* amorphous SiO2 with 4.1 Si-CH3 per nm², reaction BuSH → SBu* + H* (by S-H scission, opening one of the surface's Si-O bonds; BuSH = butanethiol), 1.45 nm² cell, gas at 10 Pa: transition-state theory on ωB97M-V//r²SCAN+rVV10 (remark: r2SCAN+rVV10 missed its lab check on sticking probabilities; may include the release of crowding strain; one patch of a glass that a learned potential made; the product can fall back, so it assumes a further step that takes 1 s; the slab may have a lower form) log10 of the net rate per site in s⁻¹, ignoring competing reactions (150 °C) -12.7, log10 of the net rate per site in s⁻¹, ignoring competing reactions (250 °C) -13.0, log10 of the net rate per site in s⁻¹, ignoring competing reactions (350 °C) -13.2, log10 of the net rate per site in s⁻¹, ignoring competing reactions (450 °C) -13.3